W3Ru3Cd [Pbcm]
functional: DFT-r2SCAN
ρ: 14.74 g cm⁻³
energy relative to competing phases: 71 meV atom⁻¹
cohesive energy per atom: 6.22 eV per atom
density of states at the Fermi level: 0.44 per eV per atom

Th3SeS2 [Immm]
functional: DFT-r2SCAN
ρ: 9.53 g cm⁻³
energy relative to competing phases: 10 meV atom⁻¹
cohesive energy per atom: 6.30 eV per atom
density of states at the Fermi level: 0.64 per eV per atom

Fe3O4(OH)·2H2O [Cc]
functional: r²SCAN+U+rVV10
ρ: 3.99 g cm⁻³
energy relative to competing phases: 67 meV atom⁻¹

HfMnO3 [P6_3cm]
functional: r²SCAN+U
ρ: 7.74 g cm⁻³
energy relative to competing phases: 19 meV atom⁻¹

Ta2SbO7 [P1]
functional: r²SCAN+rVV10
ρ: 8.13 g cm⁻³
energy relative to competing phases: 10 meV atom⁻¹
cohesive energy per atom: 6.59 eV per atom

Lu2NiO4 [Pbca]
functional: r²SCAN+U
ρ: 9.57 g cm⁻³
energy relative to competing phases: 83 meV atom⁻¹

Mn3B4 [Immm]
functional: DFT-r2SCAN
ρ: 6.07 g cm⁻³
energy relative to competing phases: 20 meV atom⁻¹
cohesive energy per atom: 5.31 eV per atom
density of states at the Fermi level: 0.26 per eV per atom
experimental value: density = 5.99 g/cm³ (Ta3B4 type, X-ray density, X-ray diffraction)

HgWI6 [P-1]
functional: r²SCAN+rVV10
ρ: 5.99 g cm⁻³
energy relative to competing phases: 31 meV atom⁻¹
cohesive energy per atom: 2.41 eV per atom

FeAlRh2O6 [Pmma]
functional: r²SCAN+U
ρ: 6.25 g cm⁻³
energy relative to competing phases: 10 meV atom⁻¹

PbNi2TiO6 [R3]
functional: r²SCAN+U
ρ: 7.09 g cm⁻³
energy relative to competing phases: 32 meV atom⁻¹

ZnCoB [P2_1/m]
functional: DFT-r2SCAN
ρ: 7.49 g cm⁻³
energy relative to competing phases: 28 meV atom⁻¹
cohesive energy per atom: 4.29 eV per atom
density of states at the Fermi level: 0.21 per eV per atom

Ba3B2 [P4/mmm]
functional: DFT-r2SCAN
ρ: 3.53 g cm⁻³
cohesive energy per atom: 3.93 eV per atom
density of states at the Fermi level: 0.15 per eV per atom